{"formula": "mercury peroxide (HgO2)", "sg": "Pa-3", "xc": "HSE06 hybrid DFT", "remark": "doubtful", "calculated band gap [eV]": 0.88}
{"formula": "ordered In0.8Ga0.2Sb", "sg": "Imm2", "case": "(001) biaxial strain, ε = -1.2%", "xc": "GGA-PBEsol", "lowest optical phonon at the zone centre (negative if imaginary) [cm⁻¹]": 33.63}
{"formula": "RbNa2P", "sg": "Pmmn", "xc": "PET-OMAD-S (machine-learned potential)", "formation energy [eV per atom]": -0.27}
{"formula": "AgF6Na", "sg": "R-3", "xc": "GGA-PBEsol", "formation energy [eV per atom]": -1.31}